(110)-oriented Au2Pd2V surface (space group I4/mmm), 7.8-Å-thick slab by hybrid DFT (HSE06) -> density of states within about 0.2 eV of the Fermi level 0.441 states/eV per atom
(100)-oriented C3Ti2V surface (space group I4/mmm), 9.0-Å-thick slab by DFT (r2SCAN) -> density of states within about 0.2 eV of the Fermi level 0.402 states/eV per atom
(101)-oriented AlBNb4 surface (space group P4/mcc), 7.7-Å-thick slab by r²SCAN+rVV10 -> density of states within about 0.2 eV of the Fermi level 0.706 states/eV per atom
(001)-oriented Nb11W surface (space group Immm), 4.9-Å-thick slab by hybrid DFT (HSE06) -> density of states within about 0.2 eV of the Fermi level 0.631 states/eV per atom
(100)-oriented HfNb2O8Ti surface (space group Imm2), 10.1-Å-thick slab by SCAN+rVV10 -> density of states within about 0.2 eV of the Fermi level 0.432 states/eV per atom
Ag2AlY3 (space group P-3m1) by DFT (r2SCAN) -> density of states within about 0.2 eV of the Fermi level 0.679 states/eV per atom
PdPtSTe3 (space group P3m1), nanosheet, thickness 1 layer by rVV10 (remark: doubtful: the average over energy may be far from the value at the Fermi level itself, and can even change the other way) -> density of states within about 0.2 eV of the Fermi level 0.597 states/eV per atom
(101)-oriented Te4Zr5 surface (space group I4/m), 14.3-Å-thick slab by DFT (r2SCAN) -> density of states within about 0.2 eV of the Fermi level 0.706 states/eV per atom
(100)-oriented PdZn8 surface (space group I4/mmm), 8.1-Å-thick slab by DFT (r2SCAN) (remark: doubtful) -> density of states within about 0.2 eV of the Fermi level 0.359 states/eV per atom
(100)-oriented InIr2Nb2 surface (space group P4/mbm), 7.7-Å-thick slab by DFT (r2SCAN) -> density of states within about 0.2 eV of the Fermi level 0.816 states/eV per atom
Al, (10-11) film, about 11 Å thick, with In for the outermost Al by BEEF-vdW -> density of states within about 0.2 eV of the Fermi level 0.490 states/eV per atom
(010)-oriented Hf2NiP surface (space group P2_1/m), 3.6-Å-thick slab by DFT-PBEsol -> density of states within about 0.2 eV of the Fermi level 1.088 states/eV per atom